crystal; symmetry; system; method; remark; result
monoclinic indium monoselenide (InSe); C2/m; -; PET-OMat-S+D3(BJ) (machine-learned potential); -; volume 29.0 Å³ per atom
tetragonal BaCuAlSi2; I-4m2; -; DFT (PBEsol); without LO-TO splitting; highest zone-center phonon frequency 358 cm⁻¹
orthorhombic Rb2Na2MgZn3As4; Fmm2; at 4.5 GPa; PET-OMat-S+D3(BJ) (machine-learned potential); -; lowest optical phonon at the zone centre (negative if imaginary) 76.64 cm⁻¹
Ga3AlSb3As; Pm; -; DFT (r2SCAN); -; "density 5.113 g/cm³; mean distance to the nearest neighbour 2.568 Å; lattice constant a 7.008 Å; lattice constant b 4.253 Å; lattice constant c 7.370 Å; β of the conventional cell 90.01 °"